With r2SCAN+U, we obtain for MgV4O9 (P4/n) a percent change of axes for 1 percent of volume (a) of 0.21 and a percent change of axes for 1 percent of volume (c) of 0.59.
With r²SCAN, we obtain for platinum indium oxide (PtIn$_8$O$_8$) (Fm$\bar{3}$m) a highest phonon frequency of 626 cm-1, a mean phonon frequency of 273 cm-1, a Debye temperature of the mean phonon frequency of 524 K, a widest phonon gap of 31 cm-1, a zero point energy of 50.8 meV/atom and an isochoric specific heat at 298 K of 0.287 J/(g K).
Calculations on electrons in KErS2 (R-3m) with HSE06 yield a Seebeck coefficient at 600 K (doping 1e+18 per cm³) of -621 μV/K, a Seebeck coefficient at 600 K (doping 1e+19 per cm³) of -424 μV/K, a Seebeck coefficient at 600 K (doping 1e+20 per cm³) of -232 μV/K and a Seebeck coefficient at 600 K (doping 1e+21 per cm³) of -81 μV/K.
With r2SCAN+U, we obtain for MnFeSi2O6 (C2/c) a mean phonon frequency (Mn) of 188 cm-1, a mean phonon frequency (Fe) of 197 cm-1, a mean phonon frequency (Si) of 585 cm-1 and a mean phonon frequency (O) of 502 cm-1.
With r2SCAN+SOC, we obtain for holes in Cu2MgO4 (I41/a) (remark: The undoped crystal's own electrons and holes change the coefficient by 10 μV/K or more up to 10¹⁸ per cm³ at 600 K and up to 10¹⁹ at 900 K, and the second set's often at heavier doping and lower temperature too. Those values, of which some even have their sign reversed, hang on the gap, and on giving electrons and holes the same relaxation time. r2SCAN usually makes a gap too narrow; The holes are so heavy that they may hop rather than move in bands, which the calculation assumes) a Seebeck coefficient at 600 K (doping 1e+18 per cm³) of 755 μV/K, a Seebeck coefficient at 600 K (doping 1e+19 per cm³) of 635 μV/K, a Seebeck coefficient at 600 K (doping 1e+20 per cm³) of 437 μV/K and a Seebeck coefficient at 600 K (doping 1e+21 per cm³) of 238 μV/K.
Calculations on CuSi$_2$P$_3$ (Cc) with HSE06+SOC yield a undoped conductivity over relaxation time (best conducting, 600 K) of 0.0015 ×10¹⁸ per Ω m s, a undoped conductivity over relaxation time (best conducting, 900 K) of 0.063 ×10¹⁸ per Ω m s, a undoped conductivity over relaxation time (second, 600 K) of 0.00036 ×10¹⁸ per Ω m s, a undoped conductivity over relaxation time (second, 900 K) of 0.019 ×10¹⁸ per Ω m s, a undoped conductivity over relaxation time (third, 600 K) of 0.00036 ×10¹⁸ per Ω m s and a undoped conductivity over relaxation time (third, 900 K) of 0.016 ×10¹⁸ per Ω m s.
Calculations on Y$_6$NiSi$_2$S$_{14}$ (P3) with r²SCAN (remark: without LO-TO splitting) yield a highest zone-center phonon frequency of 565 cm⁻¹.
Calculations on cesium vanadium fluoride (Cs$_2$VF$_6$) (Immm) with r2SCAN+U (remark: without LO-TO splitting) yield a highest zone-center phonon frequency of 598 cm⁻¹.
With HSE06+SOC, we obtain for lithium barium magnesium germanide (Li$_2$BaMg$_2$Ge$_2$) (R$\bar{3}$m) a undoped carriers of each sign (300 K) of 2.9e+19 per cm³, a undoped carriers of each sign (600 K) of 5.9e+19 per cm³ and a undoped carriers of each sign (900 K) of 1e+20 per cm³.
With r²SCAN, we obtain for nickel vanadium sulfide (NiV$_3$S$_6$) (P$\bar{1}$) a formation energy of -1.01 eV per atom.
Calculations on ordered LaIn$_{0.5}$Al$_{0.5}$O$_3$ (P2$_1$/c) with r²SCAN (remark: without LO-TO splitting) yield a highest zone-center phonon frequency of 685 cm⁻¹.
With r2SCAN+rVV10, we obtain for In$_2$Se$_2$S (C2/m) (300 K) a median free path (heat carriers) of 32 nm, a median speed (heat carriers) of 1.7 km/s and a median lifetime (heat carriers) of 16 ps.
With r2SCAN+U, we obtain for BaYCuCoO$_5$ (P4mm) (remark: without LO-TO splitting) a highest zone-center phonon frequency of 651 cm⁻¹.
With r2SCAN+rVV10 and r2SCAN, we obtain for AgAlP$_2$S$_6$ (C2) an elastic constant (C11) of 124 GPa, an elastic constant (C12) of 45.3 GPa, an elastic constant (C13) of 5.5 GPa, an elastic constant (C22) of 125 GPa, an elastic constant (C23) of 6.3 GPa and an elastic constant (C33) of 35.6 GPa.
Calculations on conduction electrons in ordered In$_{0.75}$Al$_{0.25}$P (P$\bar{4}$3m) with r2SCAN+SOC yield a highest power factor over relaxation time (with a coefficient of at least 100 microvolt per K, 300 K) of 1.4 ×10¹⁰ W/(m K² s).
Calculations on double perovskite Ca$_2$InSbO$_6$ (300 K) with r²SCAN yield a lattice thermal conductivity within one 100 nm grain (a) of 3.6 W/(m K), a lattice thermal conductivity within one 100 nm grain (b) of 3.5 W/(m K) and a lattice thermal conductivity within one 100 nm grain (c) of 3.7 W/(m K).
Calculations on 3R-molybdenum sulfoselenide (R3m) with r2SCAN and r2SCAN+rVV10 yield a refractive indices for light polarised (across c) of 3.949 and a refractive indices for light polarised (along c) of 2.547.
Calculations on ordered AgIn$_{0.5}$Ga$_{0.5}$Te$_2$ (I$\bar{4}$) with HSE06+SOC yield a undoped conductivity over relaxation time (a, 600 K) of 0.00031 ×10¹⁸ per Ω m s, a undoped conductivity over relaxation time (a, 900 K) of 0.012 ×10¹⁸ per Ω m s, a undoped conductivity over relaxation time (c, 600 K) of 0.00032 ×10¹⁸ per Ω m s and a undoped conductivity over relaxation time (c, 900 K) of 0.012 ×10¹⁸ per Ω m s.
Calculations on Pb(OH)Cl (C2/m) with r2SCAN+rVV10 yield a rms displacement at 298 K (Pb, a) of 0.148 Å, a rms displacement at 298 K (Pb, b) of 0.121 Å, a rms displacement at 298 K (Pb, c) of 0.124 Å, a rms displacement at 298 K (O, a) of 0.125 Å, a rms displacement at 298 K (O, b) of 0.125 Å and a rms displacement at 298 K (O, c) of 0.119 Å.
Calculations on VRh3 (Pm-3m) (at 600 K) with r²SCAN yield a cubic forces at classical thermal displacements percent of harmonic of 21, a four phonon percent of heat carrying phonons scattering of 32 and a tunnelling percent of conductivity of 4.
Calculations on Ba$_2$Ge$_2$Se$_5$ (Pnma) (600 K) with r2SCAN+rVV10 yield a frequency below which heat is carried in 100 nm grains (50%) of 27 cm-1 and a frequency below which heat is carried in 100 nm grains (90%) of 69 cm-1.
With r²SCAN, we obtain for hafnium iron palladium antimonide (Hf$_2$FePdSb$_2$) (I$\bar{4}$2d) a largest longitudinal e of 0.48 C/m², a largest longitudinal d of 3.3 pC/N, a largest shear d of 8.3 pC/N, a size of hydrostatic d of 0.0 pC/N, a largest longitudinal g of 14.1 mV m/N and a largest thickness coupling k2 of 0.4 %.
Calculations on Sr$_2$HoSbO$_6$ (P2$_1$/c) with r²SCAN yield an electron Frohlich coupling of 2.10, an electron polaron binding of 129 meV, an electron polaron mass of 0.63 m_e and a mean longitudinal polar phonon of 60 meV.
With r2SCAN+rVV10, we obtain for lanthanum gold telluride (LaAuTe$_2$) (Pbcm) (300 K) a frequency below which heat is carried (50%) of 27 cm-1 and a frequency below which heat is carried (90%) of 91 cm-1.
With r²SCAN, we obtain for hafnium nickel ruthenium antimonide (Hf$_2$NiRuSb$_2$) (I$\bar{4}$2d) (600 K) a median free path (heat carriers) of 33 nm, a median speed (heat carriers) of 2.5 km/s and a median lifetime (heat carriers) of 11 ps.
Calculations on strontium zinc zirconium sulfide (Sr$_2$ZnZrS$_5$) (Cmc2$_1$) (300 K) with r²SCAN yield a lattice thermal conductivity (a) of 2.3 W/(m K), a lattice thermal conductivity (b) of 0.86 W/(m K) and a lattice thermal conductivity (c) of 0.92 W/(m K).
Calculations on Sr$_3$SeS$_2$ (P$\bar{3}$m1) (300 K) with r2SCAN+rVV10 yield a lattice thermal conductivity of 7.9 W/(m K), an isotopically pure lattice thermal conductivity of 8.0 W/(m K), a lattice thermal conductivity in 100 nm grains of 5.1 W/(m K), a lattice thermal diffusivity of 5.6 mm²/s, an isochoric heat capacity of 1.40 MJ/(m³ K) and a heat capacity weighted anharmonic linewidth percent of frequency of 0.93.
Calculations on holes in CuAu-ordered In$_{0.5}$Al$_{0.5}$As with HSE06+SOC yield a Seebeck coefficient at 600 K (doping 1e+18 per cm³) of 541 μV/K, a Seebeck coefficient at 600 K (doping 1e+19 per cm³) of 350 μV/K, a Seebeck coefficient at 600 K (doping 1e+20 per cm³) of 190 μV/K and a Seebeck coefficient at 600 K (doping 1e+21 per cm³) of 79 μV/K.
Calculations on hexagonal Pd$_2$Ge (P$\bar{6}$2m) with r²SCAN yield a rms displacement along one axis at 298 K (Pd) of 0.098 Å and a rms displacement along one axis at 298 K (Ge) of 0.092 Å.
With r²SCAN, we obtain for lithium lanthanum polyphosphate (C2/c) a mean longitudinal polar phonon of 66 meV.
Calculations on LiNbO3-type magnesium metatitanate (R3c) (600 K) with r²SCAN yield a cubic forces at classical thermal displacements percent of harmonic of 21, a four phonon percent of heat carrying phonons scattering of 8 and a tunnelling percent of conductivity of 14.
With r2SCAN+SOC, we obtain for sodium zirconium selenide (Na$_2$ZrSe$_3$) (C2/m) a undoped conductivity over relaxation time (900 K) of 0.00043 ×10¹⁸ per Ω m s.